First-principles data

Compound; Symmetry; Functional; Result
IrLaCaI; P-3m1, No. 164; r2SCAN+rVV10; "ρ 6.93 g/cc; decomposition energy (negative if stable) 103 meV atom⁻¹; atomisation energy per atom 4.86 eV/atom; DOS at E_F 0.21 per eV per atom"
MoSBr; F-43m, No. 216; r2SCAN; static ε_r 8.2
BeN₃Br; P2₁/c, No. 14; r2SCAN+rVV10; net magnetization 0.00 Bohr magnetons per atom
Pt₂KPo₃; R-3m, No. 166; r2SCAN+rVV10; net magnetization 0.00 Bohr magnetons per atom
cubic perovskite RbPbF3; Pm-3m; r2SCAN+rVV10; calculated band-gap energy 3.20 eV
BiPd₃KS₂; R-3m, No. 166; r2SCAN; volume per atom 24.5 Å³/atom
matlockite-type BiOI; -; r2SCAN+D4; "smallest separation ΔE_min to the next band for near-edge hole states 0.00 eV; hole effective mass in the lightest direction 0.51 m_e; m_h* along the heaviest direction 10.54 m_e; vertical energy spacing from the valence band edge to the next band below 0.13 eV; mean conduction-band effective mass parallel to the layers 0.21 m_e"
Au₄Ca₂Ba; Immm, No. 71; linear response in PBEsol; λ 0.25